DD-r²SCANH with spin-orbit coupling gives ZnLaCsTe₃ [Cmcm] a smallest vertical gap relative to the band gap Eg, both from DD-r2SCANH of 0.03 eV.
DD-r²SCANH with spin-orbit coupling predicts that Sn₂ScCsO₆ [P3̄1m] has a smallest vertical gap relative to the band gap Eg, both from DD-r2SCANH of 0.17 eV.
DD-r²SCANH gives K₃BP₂ [Immm] a smallest vertical gap relative to the band gap Eg, both from DD-r2SCANH of 0.30 eV.
DD-r²SCANH with spin-orbit coupling predicts that GaCu₂KS₃ [Ama2] has a smallest vertical gap relative to the band gap Eg, both from DD-r2SCANH of 0.00 eV.
DD-r²SCANH with spin-orbit coupling predicts that NaLi3Zn2Cl8 [R-3m] has a smallest vertical gap relative to the band gap Eg, both from DD-r2SCANH of 0.00 eV.
DD-r²SCANH with spin-orbit coupling gives InBO2 [R-3c] a smallest vertical gap relative to the band gap Eg, both from DD-r2SCANH of 0.13 eV.
DD-r²SCANH with spin-orbit coupling gives Cs2AgClF8 [Immm] a smallest vertical gap relative to the band gap Eg, both from DD-r2SCANH of 0.01 eV.
DD-r²SCANH with spin-orbit coupling gives As₂S₃ [P2₁] a smallest vertical gap relative to the band gap Eg, both from DD-r2SCANH of 0.00 eV.
DD-r²SCANH with spin-orbit coupling predicts that GaSeI [Pmn2₁] has a smallest vertical gap relative to the band gap Eg, both from DD-r2SCANH of 0.00 eV.
DD-r²SCANH with spin-orbit coupling gives AgLa₃SiS₇ [P6₃] a smallest vertical gap relative to the band gap Eg, both from DD-r2SCANH of 0.15 eV.
DD-r²SCANH with spin-orbit coupling gives Cs2NiSb2 [Cmcm] a smallest vertical gap relative to the band gap Eg, both from DD-r2SCANH of 0.01 eV.
DD-r²SCANH with spin-orbit coupling gives LiAuAl2Te4 [I-4] a smallest vertical gap relative to the band gap Eg, both from DD-r2SCANH of 0.00 eV.
DD-r²SCANH with spin-orbit coupling predicts that HgNa₂SiS₄ [I4̄] has a smallest vertical gap relative to the band gap Eg, both from DD-r2SCANH of 0.26 eV.
DD-r²SCANH with spin-orbit coupling gives Sr2AsBr [R-3m] a smallest vertical gap relative to the band gap Eg, both from DD-r2SCANH of 0.00 eV.
DD-r²SCANH with spin-orbit coupling gives TaMgSrN₃ [Cc] a smallest vertical gap relative to the band gap Eg, both from DD-r2SCANH of 0.12 eV.
DD-r²SCANH with spin-orbit coupling gives Sr₂H₂IBr [P4/nmm] a smallest vertical gap relative to the band gap Eg, both from DD-r2SCANH of 0.00 eV.
DD-r²SCANH gives TiCa₂O₄ [P2₁/c] a smallest vertical gap relative to the band gap Eg, both from DD-r2SCANH of 0.00 eV.
DD-r²SCANH gives SmAl₃B₄O₁₂ [R32] (remark: 4f levels left out) a smallest vertical gap relative to the band gap Eg, both from DD-r2SCANH of 0.08 eV.
DD-r²SCANH with spin-orbit coupling predicts that CsHS [I4/m] has a smallest vertical gap relative to the band gap Eg, both from DD-r2SCANH of 0.00 eV.
DD-r²SCANH with spin-orbit coupling gives PbI₂ [Fd3̄m] a smallest vertical gap relative to the band gap Eg, both from DD-r2SCANH of 0.21 eV.
DD-r²SCANH with spin-orbit coupling predicts that ordered Hf₀.₅Zr₀.₅Se₂S [Pm] has a smallest vertical gap relative to the band gap Eg, both from DD-r2SCANH of 0.15 eV.
DD-r²SCANH with spin-orbit coupling predicts that MoO₃ [P31m] has a smallest vertical gap relative to the band gap Eg, both from DD-r2SCANH of 0.35 eV.
DD-r²SCANH with spin-orbit coupling gives CdOHF [Pmn2₁] a smallest vertical gap relative to the band gap Eg, both from DD-r2SCANH of 0.00 eV.
DD-r²SCANH with spin-orbit coupling predicts that NaNb3O8 [Cm] has a smallest vertical gap relative to the band gap Eg, both from DD-r2SCANH of 1.02 eV.
DD-r²SCANH with spin-orbit coupling predicts that PbO [C2/c] has a smallest vertical gap relative to the band gap Eg, both from DD-r2SCANH of 0.13 eV.
DD-r²SCANH with spin-orbit coupling predicts that RbSbF₆ [R3̄] has a smallest vertical gap relative to the band gap Eg, both from DD-r2SCANH of 0.04 eV.
DD-r²SCANH with spin-orbit coupling predicts that CuC4N3 [P1] has a smallest vertical gap relative to the band gap Eg, both from DD-r2SCANH of 0.06 eV.
DD-r²SCANH with spin-orbit coupling predicts that RbTlO2 [R-3m] has a smallest vertical gap relative to the band gap Eg, both from DD-r2SCANH of 0.11 eV.
DD-r²SCANH with spin-orbit coupling gives SnCaCs₂O₄ [I4̄] a smallest vertical gap relative to the band gap Eg, both from DD-r2SCANH of 0.00 eV.
DD-r²SCANH with spin-orbit coupling predicts that AlRhO3 [C2/m] has a smallest vertical gap relative to the band gap Eg, both from DD-r2SCANH of 0.04 eV.
DD-r²SCANH with spin-orbit coupling gives ordered CaSn₀.₅Ge₀.₅Te₂ [Cm] a smallest vertical gap relative to the band gap Eg, both from DD-r2SCANH of 0.06 eV.
DD-r²SCANH with spin-orbit coupling predicts that In₂CuSe₃I [P1] has a smallest vertical gap relative to the band gap Eg, both from DD-r2SCANH of 0.00 eV.